Al4CoFe3 [P4/mmm, #123]
functional: DFT-r2SCAN
modulus of elasticity in shear: 99 GPa
Young's modulus E: 243 GPa

AgTe2 [C2/m, #12]
functional: r2SCAN+rVV10
modulus of elasticity in shear: 16 GPa
Young's modulus E: 43 GPa

Ca2As [I4/mmm, #139]
functional: DFT-r2SCAN
modulus of elasticity in shear: 35 GPa
Young's modulus E: 81 GPa

Mn6RhPt [P4/mmm]
functional: DFT-r2SCAN
modulus of elasticity in shear: 77 GPa
Young's modulus E: 192 GPa

TlHf2C [P6_3/mmc, #194]
functional: DFT-r2SCAN
modulus of elasticity in shear: 93 GPa
Young's modulus E: 228 GPa

Mn2NbB4 [Immm, #71]
functional: DFT-r2SCAN
modulus of elasticity in shear: 212 GPa
Young's modulus E: 497 GPa

thiospinel Ti2CuS4
functional: r2SCAN+rVV10
modulus of elasticity in shear: 41 GPa
Young's modulus E: 108 GPa

Ir3SrGe2 [P6/mmm, #191]
functional: DFT-r2SCAN
modulus of elasticity in shear: 94 GPa
Young's modulus E: 239 GPa

Ca3Al2N4 [C2/c]
functional: DFT-r2SCAN
modulus of elasticity in shear: 76 GPa
Young's modulus E: 188 GPa

Cs2Al2O9P2 [P-1, #2]
functional: DFT-r2SCAN
modulus of elasticity in shear: 20 GPa
Young's modulus E: 50 GPa

Ba3(BO3)As [P63/mmc]
functional: DFT-r2SCAN
modulus of elasticity in shear: 30 GPa
Young's modulus E: 74 GPa

MnHf8Te6 [Pmmn]
functional: r2SCAN+rVV10
modulus of elasticity in shear: 41.7 GPa
Young's modulus E: 104 GPa

ordered GeTe0.5Se0.5 [Pm, #6]
functional: r2SCAN+rVV10
modulus of elasticity in shear: 24.9 GPa
Young's modulus E: 61 GPa

CrNi2S4 [Cm, #8]
functional: DFT-r2SCAN
modulus of elasticity in shear: 44 GPa
Young's modulus E: 111 GPa

Sn2Te3 [R-3m, #166]
functional: r2SCAN+rVV10
modulus of elasticity in shear: 9 GPa
Young's modulus E: 24 GPa

Sc2Mn3Fe [Cmcm]
functional: DFT-r2SCAN
modulus of elasticity in shear: 60 GPa
Young's modulus E: 142 GPa

LaNi [Cmcm], no spin
functional: DFT-r2SCAN
modulus of elasticity in shear: 12.8 GPa
Young's modulus E: 35.6 GPa

inverse spinel nickel ferrite [Imma, #74]
functional: r2SCAN+U
modulus of elasticity in shear: 76 GPa
Young's modulus E: 202 GPa
experiment: NiFe2O4 (Fd-3m): shear modulus 73.4 GPa (polycrystal, 298 K), Young's modulus 180 GPa

zinc-blende indium phosphide
functional: r2SCAN+rVV10
modulus of elasticity in shear: 34 GPa
Young's modulus E: 87.7 GPa
experiment: shear modulus 34 GPa, Young's modulus 86 GPa

MnWP2O8 [P2_1/m, #11]
functional: r2SCAN+U
modulus of elasticity in shear: 33 GPa
Young's modulus E: 81 GPa

Mn4Fe3 [P1]
functional: DFT-r2SCAN
modulus of elasticity in shear: 56 GPa
Young's modulus E: 139 GPa

BaCd2P2O8 [R-3, #148]
functional: DFT-r2SCAN
modulus of elasticity in shear: 35 GPa
Young's modulus E: 90 GPa

InCu2BS4 [I-4, #82]
functional: DFT-r2SCAN
modulus of elasticity in shear: 39 GPa
Young's modulus E: 103 GPa

BeHg2Te3 [Imm2, #44]
functional: DFT-r2SCAN
modulus of elasticity in shear: 19 GPa
Young's modulus E: 51 GPa

alpha-PbO2-type manganese(II) fluoride
functional: r2SCAN+U
modulus of elasticity in shear: 25 GPa
Young's modulus E: 69 GPa
experiment: MnF2 (rutile, P42/mnm): shear modulus 29.99 GPa (293 K, Hill average of single-crystal constants, pulse ultrasonic)

FeDy3Si2 [Pnma, #62]
functional: DFT-r2SCAN
modulus of elasticity in shear: 42 GPa
Young's modulus E: 106 GPa

Cu3SiO4 [P4/n, #85]
functional: r2SCAN+U
modulus of elasticity in shear: 39 GPa
Young's modulus E: 107 GPa

WVO4 [Pbcn, #60]
functional: DFT-r2SCAN
modulus of elasticity in shear: 116 GPa
Young's modulus E: 300 GPa

Ta5B6 [Cmmm, #65]
functional: DFT-r2SCAN
modulus of elasticity in shear: 228 GPa
Young's modulus E: 549 GPa

tI32-BaGe3
functional: DFT-r2SCAN
modulus of elasticity in shear: 36 GPa
Young's modulus E: 86 GPa

half-Heusler PdZrGe [F-43m, #216]
functional: DFT-r2SCAN
modulus of elasticity in shear: 59 GPa
Young's modulus E: 156 GPa

In2Te [P-3m1]
functional: r2SCAN+rVV10
modulus of elasticity in shear: 18 GPa
Young's modulus E: 44 GPa